interfacial Si dangling bond (O₂Si back-bonds) at the Si(001)/SiO₂ interface, structural model 2, 0.9 Å into the amorphous SiO2 from interface 1, total charge 0, reaction: Si-H + NH3 → Si-NH2 + H2 by HISS (remark: one path at one site in one model; not checked against measurements) => forward activation energy 1.47 eV, E_TS − E_FS 0.98 eV, ΔE = E_final − E_initial 0.49 eV
baddeleyite (zirconium oxide), Sc_Zr–Ge_Zr, charge 0, spin 1/2, about C1 symmetry, nucleus: Zr with 7 O at 2.04 to 2.29 Å, 6.73 Å from the atom with the most spin by DD-PBE0 on HSE06 geometries (remark: a lower, rearranged state exists) => quadrupole interaction constant eQV_zz/h for zirconium-91 -24.5 MHz, net spin within the atom's Voronoi cell 0.000 electrons
a-Al₂O₃ between two Mo(110) contacts (6.2 extra O/nm²), O atom (bonded to 3 Mo at 2.07 to 2.18 Å; 3.3 Å from the defect's centre; 1.3 Å outside the electrode's outer plane) at Ti on Al's site (2.3 Å into the amorphous Al2O3 from the electrode's outer plane) in a stack by LAK ΔSCF on r²SCAN geometries (remark: atoms' shifts narrowly missed their lab check; one small model of the interface; the stack has a lower, rebuilt form; includes a wider rearrangement of the stack; atoms move off their sites) => O 1s CLS vs. the same atom with the defect absent -0.79 eV
RuO₄ on unpassivated GaAs(110), adsorbed without dissociation, 0.74/nm² by r²SCAN+rVV10 (remark: partly dissociated, with a bond stretched by over 18%; a bond of the surface opens) => net atoms-in-molecules (Bader) charge on the adsorbate -1.94 e, shift in the local vacuum level above the surface upon adsorption 0.24 eV
reaction Cu(Me-amd)* → Cu(CH3NC(CH3)NCH2)* + H* on Al-terminated θ-CuAl2(001) precovered with 21.9 Cu per nm², 1.46 nm² cell, Me-amd: N,N'-dimethylacetamidinate by harmonic transition-state theory on rev-vdW-DF2 (remark: this method missed its lab check on clean surfaces' barriers; the layer has a lower arrangement that the search missed; the surface itself rearranges; counts from the reactant's rearranged layer; the top may be too high, as its layer is in a higher form than the reactant's; the layer is metastable; may be too fast, as any rise to the separated fragments isn't counted) => log10 of the reaction probability per incident gas molecule at 300 °C 0.0
bare MgO(100), gain peak (mostly the C-H stretch of CH3 bonded to N; the 3rd highest in wavenumber of 3 such) in the infrared difference spectrum (after less before, reacting groups only, field normal to the surface, 20 cm-1 line width) of the step SiMe3(NMe2) → SiMe3* + NMe2*, 1.4 nm² cell by r²SCAN+rVV10 (remark: such values missed their lab check in r2SCAN+rVV10; the product may have lower forms) => harmonic vibrational wavenumber ν̃ 2692 cm⁻¹
wz-AlN:Zn,W with 12.5% Zn and 4.17% W as percentages of all cation sites, fully relaxed Al₄₀Zn₆W₂N₄₈ supercell, one special quasi-random structure by HSE06 on r²SCAN+rVV10 geometries (remark: this method missed its lab check) => calculated bandgap energy (counting any defect levels) 2.0 eV
bare rutile TiO2(110), ligand transfer O* + PCl3 → O-PCl2* + Cl*, which hands Cl to a top Ti atom (originally bonded to 5 O), 1.15 nm² cell by HSE06-D3(BJ)//r²SCAN+rVV10 (remark: not checked against measurements; sensitive to the slab's thickness) => reaction energy ΔE = E(product) − E(separated reactants), most favorable site found -2.26 eV